First-principles data

Within DFT-HSE06, Mo substituting for Mg in chalcopyrite MgSiP2 (I-42d) (6.25% Mo) (remark: doubtful) is found to have a theoretical widest gap near the Fermi level of 1.083 eV. In the lab, undoped MgSiP2 (chalcopyrite, I-42d) shows a band gap of 2.03 eV (298 K, pseudodirect, E perpendicular to c, photoconductivity).

Within DFT (LDA), Mo4Se7S (#160) is found to have a theoretical widest gap near the Fermi level of 0.805 eV and a theoretical gap between filled and empty levels of 0.805 eV.